Simulation summary

formula; space group; system; functional; remark; result
Ba2PrSbO6; R-3, no. 148; neutral barium antisite on the praseodymium site (Ba_Pr), 40-atom cell, from the pure elements; MACE-MPA-0 (machine-learned potential); -; defect formation energy 3.7 eV
Pb3Sn3S4Te2; Cm, no. 8; -; GGA-PBEsol; -; mean atomic volume 27 A^3/atom
ThPo2Br2; C2/m; (001) surface, 13.5 Å film; PET-MAD-S 1.6 (machine-learned potential); -; surface energy σ 0.1 J m⁻²
Ta2VRu5; Pbam; (100) surface, 8.0 Å film; HSE06 hybrid DFT; -; DOS within ~0.2 eV of EF 0.473 states/eV per atom
Zr4GaPN2; P-6m2, no. 187; neutral gallium antisite on the nitrogen site (Ga_N), 32-atom cell; r2SCAN meta-GGA; -; "mean radial displacement of the defect's first coordination shell (positive outward) 0.181 Å; max. displacement of host atoms 0.218 Å"
NbCo4Al; F-43m, no. 216; zinc replacing aluminum (Zn_Al), 1 in 4; HSE12s; -; "DOS within ~0.4 eV of EF 0.240 states/eV per atom; spin polarisation of the electronic states near the Fermi level 13.95 %; total spin magnetic moment of the cell 23.32 μB; maximum spin magnetic moment on a single atom 2.241 μB"
MnHgTe2(11-20); R-3m, no. 166; 5.7 Å film; HSE06 hybrid DFT; -; calculated bandgap 0.0 eV
Ni4AlGe; Pmc21, no. 26; thallium replacing aluminum (Tl_Al), 1 in 4; OFR2; doubtful: it includes the strain energy of another functional's geometry; ΔE_sub 2.7 eV